gas-phase reaction SbH2Br → SbH2 + Br by CCSD(T)//PBE0-D3(BJ) => BDE_298 259.2 kJ mol⁻¹
BC* on the Ni-terminated δ-Ni<sub>2</sub>Si(100) surface (axes b < a < c) by rev-vdW-DF2 (remark: this method missed its lab check) => formation energy relative to BH<sub>3</sub>(g), CH<sub>4</sub>(g) and H<sub>2</sub>(g) 1.41 eV
cubic BAs, Na-for-B substitution by r2SCAN meta-GGA (remark: the spin is unsure) => unpaired-spin count for q = +1 1, unpaired-spin count for q = -1 1, unpaired-spin count for q = -2 0.0, Na site-projected magnetic moment inside the PAW augmentation sphere, defect charge +1 0.02 Bohr magnetons
short-circuited RhAl(110)/Hf<sub>0.5</sub>Zr<sub>0.5</sub>O<sub>2</sub>(001)/RhAl(110) capacitor with a ferroelectric Pca2_1 film, 8 cation layers, ordered cation arrangement, CsCl-type RhAl pseudomorphic to the film, single ferroelectric domain, abrupt junctions, P relative to centrosymmetric cubic fluorite by RPBE on r2SCAN+rVV10 geometries (remark: not checked against measurements) => out-of-plane electric field in the film (negative when opposite to the polarization) 2.2 MV/cm
near-interface V_N, Si<sub>3</sub>N<sub>4</sub> on the polar faces of GaN, 4.0 Å into amorphous Si<sub>3</sub>N<sub>4</sub> from interface 2 (N face, (000-1), of GaN), site bonded to 3 Si by HSE06 hybrid DFT (remark: one site in one model; one charge is only metastable; this method missed its lab check; includes rebonding) => vertical trap level above E<sub>V</sub> of GaN, charge state 0 → +1 1.94 eV, E<sub>rel</sub> (q: 0 → +1, after the vertical transition) 1.75 eV, mass-weighted distortion ΔQ (+1/0) 6.5 amu^½ Å
amorphous InGaZnO_x (In/Ga/Zn molar ratio 1/1/4), O atom (neighbours Ga at 1.90 Å (which has 5 O), In at 2.10 Å (6 O), Zn at 2.11 Å (4 O), Zn at 2.20 Å (4 O); 2.79 Å from the defect) at an O vacancy (charge 0; the missing O was bonded to 1 Ga and 3 Zn; nearest metals Zn at 1.5 Å, Ga at 1.6 Å, Zn at 2.2 Å, Zn at 2.6 Å and Zn at 2.8 Å) by LAK ΔSCF on r2SCAN geometries (remark: not checked against measurements; a learned potential made the glass; includes a lasting rearrangement of the glass) => O 1s binding energy relative to the average for oxygen in the defect-free film -0.15 eV
surface reaction NH<sub>3</sub>(ads) + F(ads) → NH<sub>2</sub>(ads) + HF(ads) on Ir(111) bearing 13.6 preadsorbed F per nm², surface cell area 1.03 nm² by optB88-vdW//rev-vdW-DF2 (remark: the same calculation in rev-vdW-DF2 missed its lab check on clean surfaces' barriers; only an estimate, as no saddle converged) => barrier height from the separately adsorbed reactants 1.24 eV, change in transition-state energy from the clean surface, with both energies relative to the gas -1.31 eV
a stack of MoSe2, WSe2 and WSe2 (bottom to top) in AbA BcB CaC stacking, sites lettered from the bottom, anions in capitals, strained to a common lattice by DFT-LDA (remark: not checked against measurements) => cell parameter a 3.250 Å, electrostatic potential of the top vacuum region relative to the bottom one -87.9 mV, 2D polarization P<sub>z</sub> (+z upward, normal to the layers) -0.778 pC/m
the gas-phase ion-pair formation e⁻ + P(OEt) → P⁻ + OEt⁺ (rearranged) + e⁻ by r2SCAN-D4//ωB97X-D3(BJ) (remark: not checked against measurements) => thermochemical onset at 0 K 8.86 eV
C54 TiSi<sub>2</sub>, Zr-for-Ti substitution by r2SCAN meta-GGA (remark: not checked against measurements) => P<sub>min</sub>, lowest principal value of the elastic dipole tensor P<sub>ij</sub> (P > 0 for expansion) 6.5 eV, median of the three elastic dipole tensor eigenvalues (positive when the crystal tends to expand) 8.3 eV, maximum eigenvalue of the elastic dipole tensor P<sub>ij</sub> (positive = expansive) 8.8 eV
surface reaction MoO<sub>2</sub>F<sub>2</sub>(ads) + B(ads) → MoO<sub>2</sub>F(ads) + BF(ads) on Mo(110) bearing 23.2 preadsorbed B per nm², surface cell area 1.12 nm² by RPBE//rev-vdW-DF2 (remark: it binds differently on the clean surface) => change in transition-state energy from the clean surface, with both energies relative to the gas 2.07 eV
SiMe3(NHSiMe3) adsorbed on Ge(100)-(2×1), with one Cl on each dimer atom, non-dissociative adsorption, θ = 0.78 nm⁻² by HSE06-D3//r2SCAN+rVV10 (remark: not checked against measurements) => E<sub>ads</sub> (negative for stable adsorption) -0.55 eV
Si(CH3)(N(C(CH3)(NCH3))(CH3)) adsorbed on Ni(111) by optB88-vdW//rev-vdW-DF2 (remark: the same calculation in rev-vdW-DF2 missed its lab check) => E<sub>f</sub> (vs. CH<sub>4</sub>(g), NH<sub>3</sub>(g), SiH<sub>4</sub>(g), H<sub>2</sub>(g)) 2.03 eV
gaseous Ni(CO)(CNMe)⁺, doublet, cation of: carbonyl(methyl isocyanide)nickel by ωB97X-D3(BJ) => q<sub>Hirshfeld</sub>(Ni) 0.39 e, net Hirshfeld charge on coordinated CO 0.23 e, Hirshfeld charge on the methyl isocyanide ligand 0.38 e, net Hirshfeld spin population at the Ni site 0.98, spin population (Hirshfeld) of coordinated CO 0.01, Hirshfeld spin population on the methyl isocyanide ligand 0.01
amorphous In-Ga oxide (In:Ga = 3:1), O atom (neighbours Ga at 1.94 Å (which has 6 O), In at 2.06 Å (6 O), In at 2.12 Å (6 O)), defect-free, quenched sample 4, 1 eV broadening, energy scale calibrated to ZnO's measured peak by LAK with a full core hole on r2SCAN geometries (remark: not checked against measurements; a learned potential made the glass) => O K-edge absorption intensity at the top of peak 1 of 4 (as a cross section) 0.82 Mb, absolute height of the 2nd of 4 peaks in the oxygen K-edge absorption spectrum 0.74 Mb, O K-edge XANES peak cross-section (peak 3 of 4) 0.74 Mb, absolute height of the 4th of 4 oxygen K-edge XAS peaks 0.63 Mb
monoclinic HfO<sub>2</sub>(-111) hydroxylated to 2.3 bridged and 2.3 terminal OH groups/nm², C atom (in C9H21O3Ti; bonded to H, O and 2 C; one of 3 alike) of the adsorbed product of the step O-H* + Ti(OiPr)4 → O-Ti(OiPr)3* + iPrOH, adsorption density 0.76 nm⁻² by r2SCAN+rVV10 (remark: the product may have lower forms) => interatomic distance between bonded C and H atoms 1.10 Å, interatomic distance between bonded C and O atoms 1.45 Å, min. C-C bond distance 1.51 Å, largest bond length d(C–C) 1.52 Å, vertical distance above the highest heavy atom of the adsorbate-free surface 1.4 Å